Task: estimate the hybrid DFT (HSE06) result for Hf3Ru4N7 (C2/m).
Answer: calculated band gap Eg 0.00 eV

Q: What does DFT (PBEsol) give for B2PAs (R3m) (-2.4% (10-10) biaxial strain)?
A: The unit-cell edge length c is 15.73 Å, the volumetric mass density is 4.385 g/cm^3, the average nearest-neighbor distance ⟨dNN⟩ is 1.948 Å, the shortest As–neighbor distance in the first coordination shell is 2.002 Å, the maximum first-shell bond length around arsenic is 2.036 Å and the εzz (z normal to the (10-10) plane) is 0.791 %.

Q: What does DFT (r2SCAN) give for Mg3RuPd2InPb2 (Amm2)?
A: The E_f is -0.28 eV per atom.

Task: estimate the r²SCAN+D3(BJ) result for 2H-TaSe2 (P63/mmc).
Answer: near-Fermi-level density of states (DOS, window half-width ≈ 0.2 eV) 0.782 states/eV per atom

Q: What does hybrid DFT (HSE06) give for Pu2Rh2In (P4/mbm) (+2.4% uniaxial strain along [100], other dimensions held)?
A: The near-Fermi-level density of states (DOS, window half-width ≈ 0.2 eV) is 0.445 states/eV per atom, the spin polarization around the Fermi energy is 19.11 % and the maximum local spin moment is 4.712 μ_B.

Q: What does WC give for ScVTa2O8 (P2) (+3% biaxial strain in the (001) plane)?
A: The calculated band gap Eg is 0.00 eV.

Q: What does PET-OMAD-S (machine-learned potential) give for YAu2Zn5 (Immm) (+0.75% biaxial strain in the (001) plane)?
A: The strain energy is 0.679 meV per atom and the mean biaxial stress (tension positive) is 0.847 GPa.

Task: estimate the MS0 result for BaSrCrSnO6 (F-43m) (+1.5% (001) biaxial strain).
Answer: calculated band gap Eg 0.00 eV

Q: What does DFT (r2SCAN) give for Sn2ZnS2Se (Cmc2_1)?
A: The average electron effective mass is 0.76 mₑ.

Q: What does DFT (r2SCAN) give for MnFeIr2Co2Ga2 (P-4m2)?
A: The near-Fermi-level density of states (DOS, window half-width ≈ 0.2 eV) is 0.323 states/eV per atom, the spin polarization around the Fermi energy is 14.84 % and the maximum local spin moment is 3.464 μ_B.

Task: estimate the DFT (r2SCAN) result for Ga2AlPAs2 (P3m1) (at 3 GPa).
Answer: average electron effective mass 0.34 mₑ

Task: estimate the r²SCAN+rVV10 result for Mo3Ru4Co (Cmm2).
Answer: E_f 0.16 eV per atom

Task: estimate the DFT (r2SCAN) result for Ag2Se3 (Immm).
Answer: E_f 0.09 eV per atom

Q: What does DFT (PBEsol) give for CoNiIn12 (I4/mmm) (+1.5% biaxial strain in the (110) plane, other dimensions held) (remark: doubtful)?
A: The strain energy is 3.863 meV per atom.

Q: What does hybrid DFT (HSE06) give for YRu (Pm-3m) (-1.5% [111] uniaxial strain)?
A: The near-Fermi-level density of states (DOS, window half-width ≈ 0.2 eV) is 0.484 states/eV per atom, the ⟨vF⟩ is 9.063 10⁵ m/s, the strain energy is 1.290 meV per atom and the tension-positive uniaxial stress is -1.431 GPa.

Task: estimate the MACE-MPA-0 (machine-learned potential) result for GdCuSi (P6_3/mmc) (-4.5% (10-10) biaxial strain).
Answer: strain energy 39.90 meV per atom and mean biaxial stress (tension positive) -7.885 GPa